First-principles data

We ran rev-vdW-DF2 on the SiHOC(CH3)(CHC(CH3)(O)) surface species on Ir(211) and found that its internal Si-H bond length of the adsorbate is 1.49 Å. When cyclo[C(CH3)(SiH)CHCHCHCH] adsorbed on Si-terminated HfSi(210) (axes b < c < a) is calculated with rev-vdW-DF2, the internal Si-H bond length of the adsorbate is 1.62 Å. We ran rev-vdW-DF2 on SiH4 adsorbate on the silicon-terminated (112) face of tetragonal-phase WSi2 and found that its internal Si-H bond length of the adsorbate is 1.49 Å. When SiHN(C(CH3)(NCH(CH3)2))(CH(CH3)2)(ads) on Si-term. CoSi2(111) is calculated with rev-vdW-DF2, the internal Si-H bond length of the adsorbate is 1.50 Å. When SiH4 adsorbed on the (111) face of NiSi terminated by both nickel and silicon and already bearing 2.6 silicon adatoms per square nanometer (lateral cell area: 1.16 nm²) is calculated with rev-vdW-DF2, the internal Si-H bond length of the adsorbate is 1.49 Å. We ran rev-vdW-DF2 on cyclo-C(CF3)CHC(CF3)OSiHO_ads at the Cu(111) surface and found that its internal Si-H bond length of the adsorbate is 1.49 Å. When the SiH3Cl adsorbate on a tetragonal MoSi2(112) slab with Si termination and a pre-existing Si adlayer of 16.9 atoms/nm² (lateral cell area: 1.24 nm²) is calculated with rev-vdW-DF2 (remark: the surface itself rearranges; the layer rearranges into a lower form than its reference; the layer has a lower arrangement that the search missed), the internal Si-H bond length of the adsorbate is 1.49 Å and the internal Si-Cl bond length of the adsorbate is 2.08 Å.